DFT results

an O vacancy with added S near the interface of amorphous Al2O3 on amorphous InGaZnO4, 0.6 Å into the amorphous Al2O3 from interface 1; HSE06 (remark: one site in one model; a lower structure may be missing; includes a wider rearrangement of the stack; its depth differs with its charge; not checked against measurements); passivation reaction energy (negative if exothermic) exchanging atoms with orthorhombic S8 (Fermi level at mid-gap of amorphous InGaZnO4): 1.09 eV; H2S passivation energy with H2 as by-product, negative when exothermic, Fermi level mid-gap in amorphous InGaZnO4: 1.51 eV
oxygen vacancy with incorporated sulfur near the interface of amorphous SiO2 on amorphous InGaZnO4, model 2, 2.3 Å into the a-InGaZnO4 from interface 1; HISS (remark: one site in one model; the defect moves or rebonds away from this site; an unsure charge correction; a lower structure may be missing; includes a wider rearrangement of the stack; not checked against measurements); passivation reaction energy (negative if exothermic) exchanging atoms with orthorhombic S8 (Fermi level at mid-gap of amorphous InGaZnO4): 2.04 eV; H2S passivation energy with H2 as by-product, negative when exothermic, Fermi level mid-gap in amorphous InGaZnO4: 2.54 eV
an O vacancy with added S near the interface of amorphous HfO2 on amorphous In3GaZn2O8, 0.5 Å into the amorphous In3GaZn2O8 from interface 1; HISS (remark: one site in one model; a lower structure may be missing; includes a wider rearrangement of the stack; not checked against measurements); passivation reaction energy (negative if exothermic) exchanging atoms with orthorhombic S8 (Fermi level at mid-gap of amorphous In3GaZn2O8): -0.70 eV; H2S passivation energy with H2 as by-product, negative when exothermic, Fermi level mid-gap in amorphous In3GaZn2O8: -0.20 eV
Si dangling bond (backed by three O) with added S near the interface of SiO2 on Si(001), 3.1 Å into the a-SiO2 from interface 1; HISS (remark: one site in one model; the site was built around H, so may be tight; a lower structure may be missing; not checked against measurements); passivation reaction energy (negative if exothermic) exchanging atoms with orthorhombic S8 (Fermi level at mid-gap of Si): -1.53 eV; passivation reaction energy (negative if exothermic) from H2S, releasing H2 (Fermi level at mid-gap of Si): -1.03 eV
an O vacancy with added S near the interface of amorphous HfO2 on amorphous In2O3, 0.6 Å into the amorphous In2O3 from interface 1; r²SCAN (remark: one site in one model; a lower structure may be missing; the passivant doesn't stay bonded at the defect; not checked against measurements); passivation reaction energy (negative if exothermic) exchanging atoms with orthorhombic S8 (Fermi level at mid-gap of amorphous In2O3): -0.19 eV; H2S passivation energy with H2 as by-product, negative when exothermic, Fermi level mid-gap in amorphous In2O3: 0.09 eV
V_O–S complex near the a-HfO2/a-InGaZn4O7 interface, 0.2 Å into the a-HfO2 from interface 1; r²SCAN (remark: one site in one model; the defect moves or rebonds away from this site; a lower structure may be missing; includes a wider rearrangement of the stack; not checked against measurements); passivation reaction energy (negative if exothermic) exchanging atoms with orthorhombic S8 (Fermi level at mid-gap of amorphous InGaZn4O7): 0.22 eV; H2S passivation energy with H2 as by-product, negative when exothermic, Fermi level mid-gap in amorphous InGaZn4O7: 0.50 eV
Si DB (Ge, O and Si back bonds) + S near the interface of HfO2/SiO2 with Si0.75Ge0.25(001) pseudomorphic to Si, Si0.75Ge0.25 side, 0.6 Å from interface 1, i.e. the upper (001) face of Si0.75Ge0.25 meeting SiO2; HSE06 (remark: one site in one model; the site was built around H, so may be tight; a lower structure may be missing; not checked against measurements); passivation reaction energy (negative if exothermic) exchanging atoms with orthorhombic S8 (Fermi level at mid-gap of Si0.75Ge0.25): -0.80 eV; passivation reaction energy (negative if exothermic) from H2S, releasing H2 (Fermi level at mid-gap of Si0.75Ge0.25): -0.37 eV
an O vacancy with added S near the interface of amorphous Al2O3 on amorphous InGaZn4O7, 0.2 Å into the amorphous Al2O3 from interface 1; HISS (remark: one site in one model; a nearby site is lower; a lower state of another sort isn't counted; a lower structure may be missing; not checked against measurements); passivation reaction energy (negative if exothermic) exchanging atoms with orthorhombic S8 (Fermi level at mid-gap of amorphous InGaZn4O7): 0.27 eV; H2S passivation energy with H2 as by-product, negative when exothermic, Fermi level mid-gap in amorphous InGaZn4O7: 0.76 eV
Si4O5N2/Si(001), Si dangling bond (backed by three Si, a centre of the Pb family) with added S near the interface, distance from interface 1 into the Si: 0.9 Å; HSE06 (remark: one site in one model; the site was built around H, so may be tight; a lower structure may be missing; the passivant also bonds to other atoms; includes a wider rearrangement of the stack; not checked against measurements); passivation reaction energy (negative if exothermic) exchanging atoms with orthorhombic S8 (Fermi level at mid-gap of Si): -0.65 eV; passivation reaction energy (negative if exothermic) from H2S, releasing H2 (Fermi level at mid-gap of Si): -0.22 eV